r²SCAN with HSE06 band edges run on NbCoO4 (No. 12), point defect Co_Nb finished: emission linewidth at 300 K for hole capture by the -2 charge state = 0.45 eV